{"compound": "SiH3OCH3 adsorbed on Si-terminated NbSi2(10-12)", "method": "optB88-vdW//rev-vdW-DF2", "remark": "the same calculation in rev-vdW-DF2 missed its lab check; some starts fell apart, so it may be short-lived", "adsorption energy (negative values indicate binding) [eV]": -1.00, "E_form using CH4, H2O, SiH4 and H2 gases as references [eV]": -0.59}
{"compound": "amorphous gallium-zinc oxide (2:1 Ga:Zn)", "system": "Zn atom (neighbours O at 1.87, 1.97, 2.01, 2.24 and 2.34 Å; nearest metal Ga at 2.84 Å; 3.97 Å from the defect) at interstitial H (charge 0; as H on metal; nearest metals Zn at 1.8 Å, Zn at 1.9 Å, Zn at 2.8 Å, Zn at 3.1 Å and Ga at 3.3 Å)", "method": "HSE06 on r2SCAN geometries", "remark": "a learned potential made the glass; this form is never the stable one in HSE06", "s contribution to the local spin moment in the PAW sphere [electrons]": 0.005, "p-orbital spin population in the atom's PAW sphere [electrons]": 0.005, "net spin of d character in the atom's projector augmented-wave sphere [electrons]": 0.007}
{"compound": "gaseous AuMe3(NCMe)", "system": "NCMe: acetonitrile", "method": "PBE0-D3(BJ)", "permanent dipole moment [D]": 7.09, "energy of the highest-lying occupied molecular orbital [eV]": -5.84, "theoretical ε_LUMO − ε_HOMO [eV]": 5.11, "zero-point energy (ZPE) [kJ/mol]": 409.5, "entropy at 298 K and standard pressure [J/(mol K)]": 481, "strongest infrared absorption peak, harmonic wavenumber [cm^-1]": 3027}
{"compound": "zinc-blende GeSi", "system": "bromine incorporated on the germanium sublattice, ordered model, charge +1, no free-carrier scattering, 1e20 defects/cm³", "method": "HSE06 (partly with r2SCAN force constants) + T-matrix and Boltzmann transport", "remark": "the same calculation in r2SCAN missed its lab check on dopants that give free carriers; rough, as its electronic state depends on the k-points; the real, disordered material conducts heat much less well; rough, as an atom is too loosely held to be harmonic", "average inverse relaxation time for phonon-defect scattering at 0.5 THz (force-constant change ΔK only) [ns⁻¹]": 0.074, "average inverse relaxation time for phonon-defect scattering at 1 THz (force-constant change ΔK only) [ns⁻¹]": 1.4, "average inverse relaxation time for phonon-defect scattering at 1.5 THz (force-constant change ΔK only) [ns⁻¹]": 16, "average inverse relaxation time for phonon-defect scattering at 2 THz (force-constant change ΔK only) [ns⁻¹]": 120, "average inverse relaxation time for phonon-defect scattering at 3 THz (force-constant change ΔK only) [ns⁻¹]": 97, "average inverse relaxation time for phonon-defect scattering at 4 THz (force-constant change ΔK only) [ns⁻¹]": 100}
{"compound": "gas-phase reaction PMe2(NMe2) → PMe2 + NMe2", "method": "a collision-limit estimate on r2SCAN-D4//PBE0-D3(BJ)", "remark": "not checked against measurements", "maximum possible log10 k∞ at 200 °C, k∞ in s⁻¹": -8.9, "maximum possible log10 k∞ at 300 °C, k∞ in s⁻¹": -4.0, "maximum possible log10 k∞ at 400 °C, k∞ in s⁻¹": -0.5}
{"compound": "a-Nb2O5", "system": "reaction Nb-O + H2O → Nb-OH + H-O of one molecule with one Nb-O bond, lowest found in a search over such bonds", "method": "rev-vdW-DF2 on r2SCAN+rVV10 geometries", "remark": "the same calculation in r2SCAN+rVV10 missed its lab check on reaction energies; a learned potential made the glass; the search is unsure in glasses with a metal; the attacked bond doesn't fully break", "ΔE_rxn (vs. free molecule + empty glass, negative = favourable) [eV]": -1.11}
{"compound": "a-InGaZnO4 (low density, 5.53 g/cc)", "system": "O atom (bonded to 2 In and 2 Ga; 3.42 Å from the defect) at an O vacancy holding one H (charge -1; as H on metal; the missing O was bonded to 2 In and 1 Ga; nearest metals In at 1.4 Å, In at 2.1 Å, Ga at 2.7 Å, Ga at 3.2 Å and Zn at 3.2 Å)", "method": "DFT-r2SCAN", "remark": "not checked against measurements; a learned potential made the glass; it may ionize in a larger cell; metals trap two of the electrons, and in HSE06 such forms are almost never as stable as charge +1; without the cell's charged background, about 0.2 eV higher per unit of positive charge; with the core hole its sign may differ", "O 1s binding energy shift in the initial-state approximation, relative to the O mean in the pristine film [eV]": -0.27, "change in the atom's initial-state O 1s binding energy on introducing the defect [eV]": -0.39}
{"compound": "dipolar dissociation (DD) channel e⁻ + Re(O)H → H⁻ + [ReO]⁺ + e⁻ (gas phase)", "method": "PBE0-D3(BJ)//ωB97X-D3(BJ)", "remark": "not checked against measurements; a ground state's spin is unsure", "0 K thermochemical limit for the reaction [eV]": 11.00}
{"compound": "freestanding ZrO2 membrane with (-101) faces and 8 cation layers, derived from the monoclinic P21/c polymorph", "system": "with 1 × (3 O replaced by 2 N) on each face per 35 Å² cell", "method": "HSE06 on r2SCAN+rVV10 geometries", "remark": "not checked against measurements; the k-mesh can miss a band edge", "Eea relative to the bulk conduction-band edge (mean of both sides) [eV]": 2.38}
{"compound": "(-201)-cut slab of θ-Al2O3 (C2/m) with 2 cationic layers and vacuum on both sides", "system": "indexed on a 11.8 × 2.9 × 5.6 Å cell, bare", "method": "LDA on r2SCAN+rVV10 geometries", "remark": "not checked against measurements", "energy of the crystal that it was cut from relative to the bulk α (corundum, R-3c) phase [meV per cation]": 127.8}
{"compound": "gas-phase dissociation AlH2(iPr) → AlH2 + iPr", "method": "ωB97M-V//ωB97X-D3(BJ)", "remark": "not checked against measurements", "bond dissociation energy at 0 K [eV]": 3.08}
{"compound": "the second transition state in the aqueous cleavage of the Si-Si bond of SiH(SiH3)2-SiH3 (a cluster model of silicon) by HF with acetic acid", "system": "3 further explicit waters, etchant at 1 mol/L, its parts already together, associative path; at this point: Si-Si breaks and H transfer", "method": "ωB97M-V/SMD//B3LYP-D4", "Si-Si Wiberg bond order (bond to the leaving group)": 0.13, "IAO charge on the central Si atom [e]": 0.64, "partial charge on the leaving silicon from intrinsic atomic orbital analysis [e]": -0.08}
{"compound": "Co(0001) with a terrace Cl density of 7.1 per nm²", "system": "etch step *CoCl + *Cl → CoCl2(g) (the Co is an adatom, and takes Cl from the terrace), 0.84 nm² cell", "method": "r2SCAN+rVV10", "remark": "not checked against measurements; the product is barely a minimum", "ETS − E_products(ads) [eV]": 0.00}
{"compound": "isolated neutral Tc–Cd atom pair", "system": "lowest electronic state found", "method": "scalar-relativistic r2SCAN", "ΔE from the lowest to the next-lowest electronic configuration found at R = 0.9 Å [eV]": 0.33, "ΔE from the lowest to the next-lowest electronic configuration found at R = 1 Å [eV]": 0.55, "ΔE from the lowest to the next-lowest electronic configuration found at R = 1.1 Å [eV]": 0.59, "ΔE from the lowest to the next-lowest electronic configuration found at R = 1.2 Å [eV]": 0.33, "ΔE from the lowest to the next-lowest electronic configuration found at R = 1.3 Å [eV]": 0.03, "ΔE from the lowest to the next-lowest electronic configuration found at R = 1.4 Å [eV]": 0.20}
{"compound": "t-phase (P42/nmc) HfO2 with Al and Gd dopants on 3.12% and 3.12% of the cation sites and compensating vacancies on 1.56% of the O sublattice", "system": "stress-free, one quasi-random Hf30AlGdO63 cell", "method": "r2SCAN+rVV10", "remark": "not checked against measurements; the tetragonal cell is distorted, and is tetragonal only on average", "arithmetic mean of the Voigt and Reuss bulk moduli [GPa]": 192, "modulus of rigidity (Hill average) [GPa]": 63}
{"compound": "free-standing (110) film of 5 cation layers cut from zinc blende (F-43m) ZnO", "system": "indexed on a 4.5 × 4.5 × 4.5 Å cell, bare", "method": "r2SCAN+rVV10", "remark": "not checked against measurements; the k-mesh can miss a band edge", "ionisation energy (mean of both faces) [eV]": 6.07, "depth of the conduction band minimum below the vacuum level, averaged over both faces [eV]": 4.50, "theoretical bandgap (counting any surface states) [eV]": 1.6}
{"compound": "dipolar dissociation (DD) channel e⁻ + BCl2(NSi2H6) → Cl⁻ + [BCl(NSi2H6)]⁺ + e⁻ (gas phase)", "method": "r2SCAN-D4//ωB97X-D3(BJ)", "remark": "not checked against measurements", "0 K thermochemical limit for the reaction [eV]": 7.76}
{"compound": "H atom loss from gaseous Si(O)H(OH) to form SiO(OH)", "method": "ωB97M-V//ωB97X-D3(BJ)", "remark": "not checked against measurements", "bond dissociation energy at 0 K [eV]": 3.75}
{"compound": "rearranged form of amorphous SiO2 with F", "system": "one impact of a neutral 25 eV H atom, incident along the normal, aimed at a point 0.1 Å from the highest Si atom, on a line that passes 0.89 Å from F 0.8 Å above the top and 0.10 Å from Si 0.4 Å below the top, slab at 0 K, depths below the host's highest atom, negative above it", "method": "r2SCAN molecular dynamics", "remark": "one trajectory, not a mean; a learned potential made the glass", "ΔE_pot(t = 52.6 fs) [eV]": 1.57}
{"compound": "gaseous SeBr2", "system": "name: selenium dibromide", "method": "ωB97M-V without VV10//ωB97X-D3(BJ)", "permanent dipole moment [D]": 0.72}
{"compound": "atomic F on C-precovered Ir(111) (3.9 C/nm²)", "system": "1.03 nm² cell", "method": "rev-vdW-DF2", "remark": "the search may have missed a lower arrangement of the layer", "net QTAIM charge on the adsorbate [e]": -0.56, "Δφ on adsorption [eV]": 0.34, "harmonic ν_max of the adsorbate [cm^-1]": 501}
{"compound": "a-In–Ga–Zn–O with cation ratio In:Ga:Zn = 3:2:1", "system": "O vacancy (charge +1; the missing O was bonded to 3 In and 1 Ga; nearest metals Ga at 1.5 Å, In at 1.9 Å, In at 2.3 Å, In at 2.9 Å and Ga at 3.7 Å)", "method": "DFT-HSE06", "remark": "not checked against measurements; a learned potential made the glass", "E(q) − [E(q+1) + E(q−1)]/2 (positive means charge state q is never stable) [eV]": 0.84}
{"compound": "asymmetric 92° grain boundary (1 1 1)/(-1 5 -4) in C49 ZrSi2", "method": "LAK + Landauer transport", "remark": "the same calculation in r2SCAN missed its lab check on pure metals' clean boundaries; a lower structure may exist", "ASR (area-specific resistance) [fΩ m²]": 4.52, "R̄ (incident from (1 1 1) grain) [%]": 59.7, "R̄ (incident from (-1 5 -4) grain) [%]": 62.6, "areal Landauer conductance [×10¹⁵ S/m²]": 0.1353}
{"compound": "cubic AsB", "space_group": "F-43m, cubic", "system": "fluorine incorporated on the arsenic sublattice, neutral, F relaxed off the site", "method": "DFT-PBEsol", "remark": "from a small supercell, whose images affect the defect strongly", "smallest eigenvalue of the on-site force-constant matrix of F [eV/Å²]": 2.7, "middle eigenvalue of the on-site force-constant matrix of F [eV/Å²]": 2.7, "on-site spring constant k_max of fluorine in the direction of greatest stiffness [eV/Å²]": 22.1}
{"compound": "bulk solid ZnF2", "space_group": "P42/mnm", "system": "etch reaction ZnF2(s) + HCl(g) → ZnFCl(g) + HF(g)", "method": "HSE06-D3(BJ)//r2SCAN+rVV10", "remark": "only r2SCAN+rVV10 has a lab check's verdict", "net reaction energy per atom removed [eV]": 1.85}
{"compound": "vacant La site on the La-terminated (111) facet of Al2La in the C15 structure", "system": "ideal cut", "method": "DFT-PBEsol", "remark": "not checked against measurements; another, rearranged cut of this plane is lower; this ideal face wouldn't be stable in equilibrium", "E_f^eff at 300 °C (relative to stoichiometric bulk) [eV]": 0.16}
{"compound": "dangling bond on an O atom bonded to two Hf, near the interface between amorphous HfO2 and 1L WS2", "system": "1.2 Å into the amorphous HfO2 from interface 1, Fermi level at the VBM of monolayer WS2, against H2 molecules", "method": "HSE06+D3(BJ)", "remark": "one site in one model; not checked against measurements", "formation energy of the charge state 0 defect from the hydrogen-passivated site [eV]": 2.88, "formation energy of the charge state -1 defect from the hydrogen-passivated site [eV]": 2.88}
{"compound": "HfO4Zr", "space_group": "P21, monoclinic", "system": "silicon incorporated on the hafnium sublattice, an ordered alloy", "method": "DFT-r2SCAN", "remark": "this charge state isn't settled", "Bader charge on Si for defect charge state q = +4 [e]": 3.31, "Bader charge on Si for defect charge state q = +3 [e]": 3.31, "Bader charge on Si for defect charge state q = +2 [e]": 3.30, "Bader charge on Si for defect charge state q = +1 [e]": 3.30}
{"compound": "the third transition state in the aqueous cleavage of the Si-N bond of Si(NH2)3-N(SiH3)2 (a cluster model of silicon nitride) by HF with H3PO4", "system": "3 further explicit waters, etchant at 1 mol/L, its parts already together, associative path; at this point: Si-O forms and 2 H transfers", "method": "ωB97M-V/SMD//B3LYP-D4", "Wiberg bond index (WBI) for the Si-N bond to the departing group": 0.70, "IAO charge on the central Si atom [e]": 1.78, "partial charge on the leaving nitrogen from intrinsic atomic orbital analysis [e]": -1.33, "Wiberg index of the developing Si···O bond": 0.09}
{"compound": "NZr", "space_group": "Fm-3m, cubic", "experiment": "formation enthalpy = -87 kcal/mol (298 K)", "method": "RPBE on rescaled r2SCAN geometries", "E_form [eV atom⁻¹]": -1.6}
{"compound": "gaseous LaCp3⁻", "system": "doublet, anion of: tris(cyclopentadienyl)lanthanum", "method": "ωB97X-D3(BJ)", "energy of zero-point vibrations [eV]": 6.794}
{"compound": "ferroelectric LiNbO3", "space_group": "R3c", "system": "W on Nb's site", "method": "DFT-r2SCAN", "remark": "the spin is unsure", "unpaired-electron count n_unp at a net charge of +1": 0.0, "unpaired-electron count n_unp at a net charge of 0": 1, "unpaired-electron count n_unp at a net charge of -1": 2, "m_loc(W), q = 0, PAW-sphere projection [μ_B]": 0.37}